At the r2SCAN level, ordered Cs0.25Li0.75Ta0.25Nb0.75S3 in R-3 (remark: doubtful: the cell and its end members may not have kept one structure) shows an enthalpy of mixing ΔH_mix from the Im-3 end members CsLi3Ta4S12 and CsLi3Nb4S12 of -0.295 meV per atom.
At the TM level, CsLi3Ta3NbS12 in R-3 (remark: doubtful: it includes the strain energy of another functional's geometry) shows an enthalpy of mixing ΔH_mix from the Im-3 end members CsLi3Ta4S12 and CsLi3Nb4S12 of -0.223 meV per atom.
According to HSE06, ordered Cs0.25Li0.75Ta0.5Nb0.5S3 in C2/m (remark: doubtful: the cell and its end members may not have kept one structure) has an enthalpy of mixing ΔH_mix from the Im-3 end members CsLi3Ta4S12 and CsLi3Nb4S12 of -0.146 meV per atom.